First-principles data

With PBE+D3(BJ), we obtain for orthorhombic Mo3ReS8 [Imm2] (-0.5% (010) biaxial strain) a density of states within about 0.4 eV of the Fermi level of 0.237 states/eV per atom, an energy relative to the unstrained cell of 0.693 meV/atom and a mean in-plane stress, positive in tension of -1.156 GPa.
Calculations on monoclinic Nb2O2F3 [C2/c] (+3% (001) biaxial strain) with DFT-PBE (remark: doubtful) yield a density of states within about 0.4 eV of the Fermi level of 0.397 states/eV per atom.
With DFT (LDA), we obtain for Ta3WS8 [Imm2] (+2.4% biaxial strain in the (010) plane, other dimensions held) (remark: doubtful) a density of states within about 0.4 eV of the Fermi level of 0.520 states/eV per atom.
Calculations on orthorhombic ScY2Zn8In [Pmm2] with vdW-DF-C09 yield a density of states within about 0.4 eV of the Fermi level of 0.527 states/eV per atom.
With DFT (LDA), we obtain for AlB5As6 [Amm2] a density of states within about 0.4 eV of the Fermi level of 0.064 states/eV per atom.
With DFT-PBEsol, we obtain for monoclinic Si2CGe [Cm] (+3% strain applied along the [100] axis) a density of states within about 0.4 eV of the Fermi level of 0.201 states/eV per atom.
Calculations on monoclinic ZrWS4 [Pc] (at the lattice parameters of ZrWSe4) with DFT-PBE yield a density of states within about 0.4 eV of the Fermi level of 0.590 states/eV per atom.
With DFT-r2SCAN, we obtain for TaNb2W3 [Pm] a density of states within about 0.4 eV of the Fermi level of 0.684 states/eV per atom.
Calculations on hexagonal LaFe3Si2 [P6/mmm] (+1.2% (0001) biaxial strain) with rSCAN yield a density of states within about 0.4 eV of the Fermi level of 0.685 states/eV per atom, a largest spin moment on one atom of 2.383 μB and a mean in-plane stress, positive in tension of 2.139 GPa.
With DFT-r2SCAN, we obtain for orthorhombic WTiO4 [Pmn21] (remark: doubtful: the average over energy may be far from the value at the Fermi level itself, and can even change the other way) a density of states within about 0.4 eV of the Fermi level of 0.387 states/eV per atom.
Calculations on Pd2Ge [Pnma] (on the lattice of Ni2Ge) with DFT-PBE yield a density of states within about 0.4 eV of the Fermi level of 0.279 states/eV per atom.
With rev-vdW-DF2, we obtain for trigonal In4B2N3P3 [P3m1] a density of states within about 0.4 eV of the Fermi level of 0.195 states/eV per atom.
Calculations on trigonal NbW2MoS8 [P3m1] with DFT (LDA) (remark: doubtful) yield a density of states within about 0.4 eV of the Fermi level of 0.188 states/eV per atom.
With DFT-r2SCAN, we obtain for cubic ferroferric oxide a density of states within about 0.4 eV of the Fermi level of 0.469 states/eV per atom and a largest spin moment on one atom of 3.837 μB. In the lab, it shows an ordered moment of 3.82 μB (for Fe, A site, polarized neutron diffraction).
Calculations on hexagonal InVTe4 [P-6m2] (ferromagnetic order) with LDA (VWN) yield a density of states within about 0.4 eV of the Fermi level of 0.835 states/eV per atom and a largest spin moment on one atom of 0.000 μB.
Calculations on a 2D sheet of silver difluoride with BLYP yield a density of states within about 0.4 eV of the Fermi level of 0.695 states/eV per atom.
Calculations on LiNiO2 [Fd-3m] with DFT-PBE yield a density of states within about 0.4 eV of the Fermi level of 0.521 states/eV per atom, a spin polarisation near the Fermi level of 96.51 %, a largest spin moment on one atom of 0.771 μB and an energy relative to the R-3m order of 0.197 meV/atom.
With DFT-r2SCAN, we obtain for Au8Sb3As [P4mm] a density of states within about 0.4 eV of the Fermi level of 0.399 states/eV per atom.
Calculations on Sc3NiSi3 [C2/m] (-4.5% biaxial strain in the (001) plane) with BLYP yield a density of states within about 0.4 eV of the Fermi level of 0.634 states/eV per atom, an energy relative to the unstrained cell of 50.31 meV/atom and a mean in-plane stress, positive in tension of -10.56 GPa.
With DFT-PBE, we obtain for rhombohedral Mg2Mn3AlSe8 [R-3m] (+2% (11-20) biaxial strain) a density of states within about 0.4 eV of the Fermi level of 0.331 states/eV per atom, a spin polarisation near the Fermi level of 85.74 % and a largest spin moment on one atom of 3.821 μB.
Calculations on hexagonal Mg2Ni [P6222] (under an applied pressure of 20 GPa) with LAK yield a density of states within about 0.4 eV of the Fermi level of 0.406 states/eV per atom.
With vdW-DF-cx, we obtain for monoclinic ordered Zr0.5Ti0.5V2Si6 [P2] (shear strain of +0.75% between the [100] and [010] directions) a density of states within about 0.4 eV of the Fermi level of 0.369 states/eV per atom, an energy relative to the unstrained cell of 0.274 meV/atom and a shear stress of 0.868 GPa.
With DFT (LDA), we obtain for TiTaC2 [P2/m] a density of states within about 0.4 eV of the Fermi level of 0.282 states/eV per atom.
With DFT (LDA), we obtain for V2WTiO8 [Pm] a density of states within about 0.4 eV of the Fermi level of 0.453 states/eV per atom, a spin polarisation near the Fermi level of 45.82 % and a largest spin moment on one atom of 1.355 μB.
With SCAN, we obtain for Pt6Si5 [P21/m] (-3% uniaxial strain along [010], other dimensions held) a density of states within about 0.4 eV of the Fermi level of 0.138 states/eV per atom.
Calculations on rhombohedral MnFe2Ge [R-3m] (+3% (0001) biaxial strain) with DFT-PBE (remark: doubtful) yield a density of states within about 0.4 eV of the Fermi level of 0.836 states/eV per atom, a largest spin moment on one atom of 2.588 μB, an energy relative to the unstrained cell of 27.46 meV/atom and a mean in-plane stress, positive in tension of 11.93 GPa.
With DFT-r2SCAN, we obtain for orthorhombic Ti2VMoSi8 [C222] (shear strain of +4.5% between the [100] and [001] directions) a density of states within about 0.4 eV of the Fermi level of 0.346 states/eV per atom.
With TPSS, we obtain for monoclinic ScRh6C2S2 [Pm] ((100) plane strained biaxially by +3%, remaining dimensions unchanged) a density of states within about 0.4 eV of the Fermi level of 0.594 states/eV per atom.
With DFT-r2SCAN, we obtain for rhombohedral ZrTi4Nb3N8 [R3m] (+2% strain applied along the [0001] axis) a density of states within about 0.4 eV of the Fermi level of 0.407 states/eV per atom, an energy relative to the unstrained cell of 4.413 meV/atom and a uniaxial stress, positive in tension of 6.645 GPa.
Calculations on tetragonal PbRuO4 [P-421m] (-3% (100) biaxial strain) with DFT-PBE (remark: doubtful: the average over energy may be far from the value at the Fermi level itself, and can even change the other way) yield a density of states within about 0.4 eV of the Fermi level of 0.433 states/eV per atom.
Calculations on ScTaInC [P-3m1] (P3m1 order with 0% unlike pairs) with DFT-PBE yield a density of states within about 0.4 eV of the Fermi level of 0.403 states/eV per atom.
With DFT-PBE, we obtain for triclinic Sc2Nb2AuAg [P-1] (C2/m ordering) a density of states within about 0.4 eV of the Fermi level of 0.795 states/eV per atom and an energy relative to the Cm order of -1.544 meV/atom.